| Formula | Space group | Method | Result |
|---|---|---|---|
| Ba2CeGeO6 | Fm-3m | HSE06 | calculated band gap 3.85 eV |
| Pd3Be | Cmcm | r²SCAN | nearest neighbours (Pd–Be) 2.28 Å |
| In3Ti2Cl9 | Cmc2_1 | r²SCAN+U+rVV10 | nearest neighbours (Ti–Cl) 2.34 Å; nearest neighbours (In–Cl) 2.95 Å |
| Y6ScIn5 | Immm | r²SCAN | elastic constant (C11) 114 GPa; elastic constant (C12) 55.1 GPa; elastic constant (C13) 16.4 GPa; elastic constant (C22) 70.6 GPa; elastic constant (C23) 50.8 GPa; elastic constant (C33) 107 GPa |
| Y4Bi3As | Cmmm | r²SCAN+rVV10 | band centre from the Fermi level (filled shells, As 4s) -10.66 eV; electrons per atom (filled shells, As 4p) 4.0; band centre from the Fermi level (filled shells, As 4p) -2.66 eV |
| Na2FeInO4 | P2/m | r²SCAN+U | formation energy -1.85 eV per atom |
| V3W4Mo | P4/mmm | r²SCAN | reflectance (450 nm) 55 %; reflectance (550 nm) 56 %; reflectance (633 nm) 58 %; reflectance (650 nm) 59 % |
| Dy2Cu2In | P4/mbm | r²SCAN | mean Bader charge (Dy) 1.45 e; mean Bader charge (Cu) -1.08 e; mean Bader charge (In) -0.76 e |
| Y2Se | P-3m1 | r²SCAN+rVV10 | log moment slope with log volume -0.18; hydrostatic bulk modulus 62.1 GPa |
| MnIn2Br4 | Fddd | r²SCAN+U+rVV10 | magnetic moment 0.00 μB per atom |
| Ag5Au4Al2 | P2/m | r²SCAN | interband ε2 (0.5 eV) 83; interband ε2 (0.75 eV) 60; interband ε2 (1 eV) 47; interband ε2 (1.25 eV) 33; interband ε2 (1.5 eV) 24; interband ε2 (2 eV) 16 |
| UNpO5 | C2/c | r²SCAN | magnetic moment 0.00 μB per atom |
| Cs4PoO4 | P-1 | r²SCAN+rVV10 | mean Bader basin volume (Cs) 34.5 Å³; mean Bader basin volume (Po) 23.5 Å³; mean Bader basin volume (O) 17.9 Å³ |
| Ag2CuMnF8 | C2 | r²SCAN+U | mean Bader basin volume (Ag) 17.6 Å³; mean Bader basin volume (Cu) 9.5 Å³; mean Bader basin volume (Mn) 7.8 Å³; mean Bader basin volume (F) 13.9 Å³ |
| La6Zn5Bi | Cmmm | r²SCAN | colour CIELAB (L*) 82; colour CIELAB (a*) -3; colour CIELAB (b*) 10; colour CIELAB (C*) 10 |
| LaRhPt2 | R-3m | r²SCAN | electrons per atom (filled shells, La 5d) 2.1; band centre from the Fermi level (filled shells, La 5d) -3.15 eV; electrons per atom (filled shells, La 4f) 0.2; band centre from the Fermi level (filled shells, La 4f) -2.20 eV; electrons per atom (filled shells, Rh 4d) 8.3; band centre from the Fermi level (filled shells, Rh 4d) -2.17 eV |
| Ba2CaC6O6N6 | R-3 | r²SCAN | nearest neighbours (C–O) 1.29 Å; nearest neighbours (C–N) 1.35 Å; nearest neighbours (Ca–O) 2.35 Å; nearest neighbours (Ba–O) 2.85 Å |
| ordered AgGaSe0.5S1.5 | C2 | r²SCAN | elastic constant (C11) 88.9 GPa; elastic constant (C12) 55.3 GPa; elastic constant (C13) 49.3 GPa; elastic constant (C22) 81.5 GPa; elastic constant (C23) 56.5 GPa; elastic constant (C33) 92.9 GPa |
| FrLuPo2 | R-3m | r²SCAN+rVV10 | electron effective mass 0.38 electron masses |
| SrY2Pt9 | R-3m | r²SCAN | states at Fermi level with spin-orbit coupling 0.66 per eV per atom |
| SrYNi2Si4 | Amm2 | r²SCAN | volume 17.1 Å³ per atom |
| Zr2GaN | R3m | r²SCAN | colour CIELAB (L*) 76; colour CIELAB (a*) -1; colour CIELAB (b*) 1; colour CIELAB (C*) 1 |
| Ba2Ni4InSn | P-3m1 | r²SCAN | formation energy -0.24 eV per atom |
| Bi2N2Se3 | P-1 | r²SCAN+rVV10 | electron mass (at 8° from a) 0.11 m_e; electron mass (at 8° from the normal to the ac plane) 0.19 m_e; electron mass (at 2° from the normal to the ab plane) 10 m_e |